Nb3Si2 (space group P4/mbm, no. 127) / r²SCAN / thermal pressure at 300 K (a) 4.2 MPa/K / thermal pressure at 300 K (b) 4.2 MPa/K / thermal pressure at 300 K (c) 3.4 MPa/K
3R β-CCuNS / r²SCAN / thermal pressure at 300 K (a) 1.9 MPa/K / thermal pressure at 300 K (b) 1.9 MPa/K / thermal pressure at 300 K (c) 0.31 MPa/K
O4TiZn2 (space group P4322, no. 95) / r²SCAN / thermal pressure at 300 K (a) 4.5 MPa/K / thermal pressure at 300 K (b) 4.5 MPa/K / thermal pressure at 300 K (c) 4.5 MPa/K
Ni4P4Ta5 (space group I4/m, no. 87) / r²SCAN / thermal pressure at 300 K (a) 5.3 MPa/K / thermal pressure at 300 K (b) 5.3 MPa/K / thermal pressure at 300 K (c) 5.8 MPa/K
Ni2P4Sr (space group Fddd, no. 70) / r²SCAN / thermal pressure at 300 K (a) 3.5 MPa/K / thermal pressure at 300 K (b) 3.9 MPa/K / thermal pressure at 300 K (c) 2.9 MPa/K
hexagonal La2O2S (space group P-3m1) / r²SCAN / thermal pressure at 300 K (a) 2.9 MPa/K / thermal pressure at 300 K (b) 2.9 MPa/K / thermal pressure at 300 K (c) 2.9 MPa/K
hexagonal Li2O2 (space group P63/mmc, no. 194) / r²SCAN / thermal pressure at 300 K (a) 6.5 MPa/K / thermal pressure at 300 K (b) 6.5 MPa/K / thermal pressure at 300 K (c) 4.9 MPa/K
Ca2Ga2O5 (space group Ima2, no. 46) / r²SCAN / thermal pressure at 300 K (a) 5.7 MPa/K / thermal pressure at 300 K (b) 3.7 MPa/K / thermal pressure at 300 K (c) 3.8 MPa/K